Calculated properties

crystal; case; theory; remark; result
Ti vacancy in a stack of monoclinic HfO2(010) between TiN(001) electrodes with 3.7 more O per nm²; outermost electrode layer at interface 1, site coordinated by 5 N + 1 O, 9.4×10¹³ cm⁻²; r2SCAN; "one site in one model; not checked against measurements"; formation energy at the electrode's Fermi level (against hcp Ti) 4.43 eV
an O vacancy in a stack of amorphous HfO2 between TaN(001) electrodes; 5.7 Å from the electrode's outer plane at interface 2, in the amorphous HfO2, at a site bonded to 4 Hf, 8.0×10¹³ per cm²; LAK; "one site in one model; not checked against measurements"; "formation energy at the metal gate Fermi level, chemical potential from O₂ molecules 6.37 eV; ΔE(O at this site → O interstitial inside the metal electrode), negative if downhill 5.26 eV; energy cost of moving oxygen from this site into an existing nitrogen vacancy in the electrode (negative when favourable) 4.97 eV; segregation energy of this site's O to the nearer interface (negative = segregation favored) 2.66 eV"